Calculated properties

| Crystal | Symmetry | Case | Method | Remark | Volume [Å³/atom] |
|---|---|---|---|---|---|
| AgScS$_2$ | P$\bar{4}$m2 | - | BEEF-vdW | - | 25.1 |
| NbPd$_2$Pt | P4/mmm | - | DFT-r2SCAN | - | 15.5 |
| W2NiPt | Pmmm | - | r2SCAN+rVV10 | - | 14.1 |
| B82-Zr2Al | P63/mmc | - | PET-MAD-S 1.6 (machine-learned potential) | - | 20.6 |
| Ca$_2$SrI$_6$ | P$\bar{6}$2m | - | Hartree-Fock | doubtful: it relaxed to a cell whose proportions differ from the given one's by over 8% | 43.7 |
| Ca$_3$CoO$_6$ | C2/m | - | DFT-HSE06 | - | 12.3 |
| ordered Sc$_{0.5}$In$_{0.5}$N | P$\bar{3}$m1 | - | PET-OMAD-S (machine-learned potential) | - | 11.8 |
| InGa$_2$Sb$_3$ | Cmc2$_1$ | - | DFT-PBEsol | - | 30.4 |
| Zr$_2$AgAl | P4/mmm | under uniaxial strain of +1.5% in the [110] direction | DFT (LDA) | - | 18.4 |
| ReSSe | F-43m | - | vdW-DF3-opt1 | - | 18.7 |
| Ba$_2$Ni$_3$Ga | Pmm2 | - | PET-OMat-S (machine-learned potential) | - | 23.8 |
| Rb$_2$CaSnO$_4$ | P2/m | - | mBEEF | - | 16.4 |
| ordered Mg$_{0.75}$Hg$_{0.25}$O | C2/m | - | TM | - | 10.7 |
| ordered AlP$_{0.75}$Sb$_{0.25}$ | Amm2 | under uniaxial strain of -3.6% in the [100] direction | GFN1-xTB (tight binding) | - | 21.7 |
| CdCu4 | I4/m | - | DFT-PBEsol | - | 12.9 |
| GaAlAsSb | R3m | -1% equibiaxial strain in (0001) | DFT-PBEsol | - | 25.5 |